Simulation summary

Compound, Symmetry, System, Method, Remark, Result
strontium gallium oxide Sr₂Ga₂O₅, "Pbca, orthorhombic", -, r²SCAN, -, highest phonon frequency 753 cm-1; mean phonon frequency 319 cm-1; Debye temperature of the mean phonon frequency 612 K; widest phonon gap 55 cm-1; zero point energy 59.3 meV/atom; isochoric specific heat at 298 K 0.454 J/(g K)
C₆H₈AgN₃O₂, "P2₁, monoclinic", electrons in the conduction band, HSE06 + SOC, -, Seebeck coefficient at 600 K (doping 1e+18 per cm³) -704 μV/K; Seebeck coefficient at 600 K (doping 1e+19 per cm³) -505 μV/K; Seebeck coefficient at 600 K (doping 1e+20 per cm³) -307 μV/K; Seebeck coefficient at 600 K (doping 1e+21 per cm³) -111 μV/K
ThP₂S₆, "P4₂/m, tetragonal", -, r2SCAN+rVV10, -, mean on site force constant (Th) 181 N/m; mean on site force constant (P) 386 N/m; mean on site force constant (S) 156 N/m
beta-CeKF₄, -, -, r2SCAN+U, -, "rms displacement at 298 K (K, a) 0.108 Å; rms displacement at 298 K (K, b) 0.141 Å; rms displacement at 298 K (K, c) 0.113 Å; rms displacement at 298 K (Ce, a) 0.082 Å; rms displacement at 298 K (Ce, b) 0.073 Å; rms displacement at 298 K (Ce, c) 0.090 Å"
rubidium copper vanadium sulfide RbCu₂VS₄, "Ama2, orthorhombic", electrons in the conduction band, r2SCAN + SOC, "The undoped crystal's own electrons and holes change the coefficient by 10 μV/K or more up to 10¹⁹ per cm³ at 900 K, and the second set's often at heavier doping and lower temperature too. Those values hang on the gap, and on giving electrons and holes the same relaxation time. r2SCAN usually makes a gap too narrow. HSE06 gives these bands a gap of 2.13 eV; The electrons are so heavy that they may hop rather than move in bands, which the calculation assumes", Seebeck coefficient at 300 K (doping 1e+18 per cm³) -721 μV/K; Seebeck coefficient at 300 K (doping 1e+19 per cm³) -523 μV/K; Seebeck coefficient at 300 K (doping 1e+20 per cm³) -326 μV/K; Seebeck coefficient at 300 K (doping 1e+21 per cm³) -144 μV/K
P, P2/m, -, r2SCAN and r2SCAN+rVV10, -, highest polar longitudinal frequency 474 cm-1
LiNO₃·3H₂O, "Cmcm, orthorhombic", electrons in the conduction band, HSE06 + SOC, -, highest power factor over relaxation time (300 K) 6.4 ×10¹⁰ W/(m K² s); highest power factor over relaxation time (600 K) 11 ×10¹⁰ W/(m K² s); highest power factor over relaxation time (900 K) 12 ×10¹⁰ W/(m K² s)
potassium cadmium arsenide K₄CdAs₂, "R3̄m, rhombohedral", electrons in the conduction band, HSE06 + SOC, -, highest power factor over relaxation time (300 K) 2.1 ×10¹⁰ W/(m K² s); highest power factor over relaxation time (600 K) 5.7 ×10¹⁰ W/(m K² s); highest power factor over relaxation time (900 K) 10 ×10¹⁰ W/(m K² s)